mBEEF predicts that Cu5PdSn2 (space group I4/mmm) (remark: doubtful: it includes the strain energy of another functional's geometry) has an energy relative to the composition-weighted average of Pd3Sn and Cu3Sn in their Pm-3m forms of -21.31 meV atom⁻¹.